| formula | symmetry | case | theory | remark | result |
|---|---|---|---|---|---|
| the 180° domain wall on (10-10) in wurtzite Al0.500Zn0.250Hf0.250N | - | the zigzag inversion boundary IDB*, one random arrangement of 216 sites | r2SCAN+rVV10 | - | l_av(Al), domain interior 1.908 Å; l_av(Zn), domain interior 2.052 Å; l_av(Hf), domain interior 2.056 Å; mean bond length d_av of Al in the domain-wall layer 1.907 Å; mean bond length d_av of Zn in the domain-wall layer 2.044 Å; mean bond length d_av of Hf in the domain-wall layer 2.067 Å |
| Os | P6₃/mmc, No. 194 | substitutional iron atom (Fe_Os) | optB86b-vdW on r2SCAN geometries | - | magnetic moment on the Fe atom 0 Bohr magnetons |
| single Co adatom on the Cu(111) surface whose outermost layer is one-quarter Pb | - | - | transition-state theory on PBEsol with r2SCAN+rVV10's prefactor | not checked against measurements; the added element's arrangement is assumed; the prefactor is assumed, and may be tenfold off | adatom-surface atom exchange rate per path at 25 °C 1.1e-06 s⁻¹; adatom-surface atom exchange rate per path at 100 °C 0.0054 s⁻¹; adatom-surface atom exchange rate per path at 250 °C 90 s⁻¹; adatom-surface atom exchange rate per path at 400 °C 20000 s⁻¹ |
| amorphous SiO₂ with 1.4 free OH groups per nm² | - | one impact of a neutral 5 eV O atom, incident along the normal, aimed at a point 0.1 Å from the highest Si atom, on a line that passes 1.28 Å from O at the top and 1.96 Å from H 0.1 Å above the top, slab at 0 K, at the moment of the greatest force on the projectile | RPBE on r2SCAN geometries | not checked against measurements; one trajectory, not a mean; a learned potential made the glass | potential energy referenced to the undisturbed surface and a distant projectile 2.80 eV |